Calculated properties

Q: What does MACE-MPA-0+D3(BJ) (machine-learned potential) give for 2H-tungsten diselenide (-0.5% biaxial strain in the (0001) plane)?
A: The elastic strain energy is 0.704 meV/atom and the average of the two in-plane principal stresses (tension taken as positive) is -1.114 GPa.

Q: What does rigid-ion Morse (force field) give for MgSnSiO5 [Amm2] (+2.4% uniaxial strain along [001], other dimensions held)?
A: The elastic strain energy is 4.876 meV/atom and the tension-positive uniaxial stress is 5.594 GPa.

Task: estimate the MACE-MPA-0+D3(BJ) (machine-learned potential) result for β-lithium gallate (-1.5% uniaxial strain along [010], other dimensions held).
Answer: elastic strain energy 1.155 meV/atom and tension-positive uniaxial stress -2.294 GPa

Task: estimate the PET-OMAD-S (machine-learned potential) result for Ti5TlS8 [C2/m, No. 12] (-1.2% biaxial strain in the (001) plane).
Answer: elastic strain energy 1.616 meV/atom and average of the two in-plane principal stresses (tension taken as positive) -1.273 GPa